Computed values

interstitial H near the interface of SiO2 on Si(001), 2.7 Å into the amorphous SiO2 from interface 1, bonded to 1 O at charge +1, bonded to 1 Si at charge -1 by HISS (remark: one site in one model; its depth differs with its charge; the same calculation in HSE06 missed its lab check) => transition level above valence band of Si (+1/-1) 1.24 eV